Calculated properties

cubic ScRuPdSn (space group #216)
functional: r2SCAN
ε_2^inter(0.5 eV): 38
ε_2^inter(0.75 eV): 21
ε_2^inter(1 eV): 21
ε_2^inter(1.25 eV): 17
ε_2^inter(1.5 eV): 14
ε_2^inter(2 eV): 14

LiAmS2 (space group R-3m)
functional: HSE06
theoretical E_gap: 1.29 eV

monoclinic SrCo3O6 (space group #12)
functional: HSE06
theoretical E_gap: 2.74 eV

NiVO4 (space group C2/m)
functional: r²SCAN+U
C46: -1.2 GPa

Y3Au4In2 (space group Amm2)
functional: r2SCAN
shear elastic modulus: 37.2 GPa
modulus of elasticity in tension: 98.8 GPa
Poisson's ratio: 0.33
theoretical density: 10.6 g/cm3
bulk modulus: 94.2 GPa
universal anisotropy factor A_U: 0.48

tetragonal Y2MgAu3Zn4 (space group #115)
functional: r2SCAN
C11: 92.4 GPa
C12: 93.7 GPa
C13: 82.4 GPa
C33: 136 GPa
C44: 39.2 GPa
C66: 46.2 GPa

tetragonal ScZr2Cu (space group #99)
functional: r2SCAN
lightness (L*): 79
a*: 3
CIE b*: 2
C*_ab: 4

monoclinic BaAg2PdF6 (space group #12)
functional: r2SCAN
electron effective mass m*: 3.00 m_e

tetragonal Zr2MoGa (space group #123)
functional: r2SCAN
average Bader charge of Zr: 1.16 e
average Bader charge of Mo: -1.09 e
average Bader charge of Ga: -1.24 e

C17H15BrF3NO3 (space group P21)
functional: r²SCAN+rVV10
avg. Bader vol. (C): 9.5 Å3
avg. Bader vol. (H): 6.1 Å3
avg. Bader vol. (O): 17.2 Å3
avg. Bader vol. (N): 6.6 Å3
avg. Bader vol. (Br): 36.4 Å3
avg. Bader vol. (F): 15.4 Å3

monoclinic KTlCd2Cl6 (space group #15)
functional: r²SCAN+rVV10
K 3p electron count per atom (filled states): 6.0
mean energy of the filled potassium 3p states measured from the valence band edge: -11.83 eV
Tl 6s electron count per atom (filled states): 1.9
mean energy of the filled thallium 6s states measured from the valence band edge: -2.99 eV
Tl 6p electron count per atom (filled states): 0.9
Cd 4d electron count per atom (filled states): 10

tetragonal Rb2MgCl4 (space group #139)
functional: r²SCAN+rVV10 shifted to the HSE06 gap
photon energy at which the direct absorption coefficient reaches 1 μm⁻¹: 6.60 eV
theoretical excess of the optical onset over the energy gap: 0.24 eV
photon energy at which the direct absorption coefficient reaches 10 μm⁻¹: 7.27 eV
linear absorption coefficient (direct transitions, 589 nm): 0.00 per μm
photovoltaic efficiency limit of a 0.5 μm film from direct optical transitions: 0.0 %

Cs2CoTeO6 (space group C2/m)
functional: r²SCAN+U
Cs 5p electron count per atom (filled states): 6.0
mean energy of the filled cesium 5p states measured from the valence band edge: -6.25 eV
Co 3d electron count per atom (filled states): 7.0
mean energy of the filled cobalt 3d states measured from the valence band edge: -3.51 eV
Te 5s electron count per atom (filled states): 0.7
mean energy of the filled tellurium 5s states measured from the valence band edge: -9.09 eV

Ti2CrIr2AuAl2 (space group P-4m2)
functional: r2SCAN
real permittivity ε′ at 633 nm: 9.1
imaginary part of the dielectric function at 633 nm: 21

cubic KSrHgSb (space group #216)
functional: HSE06
theoretical E_g^dir: 1.37 eV
theoretical band gap in the presence of spin-orbit coupling: 1.00 eV
theoretical direct gap E_g,dir with spin-orbit coupling included: 1.00 eV

triclinic MgFe11O18 (space group #1)
functional: r²SCAN+U shifted to the HSE06 gap
long-wavelength index of refraction: 2.82
optical dielectric constant: 7.97
real part of the complex refractive index at 589 nm: 2.24
double refraction at long wavelengths: 0.455
birefringence Δn at 589 nm: 0.268
photon energy at which the direct absorption coefficient reaches 1 μm⁻¹: 1.04 eV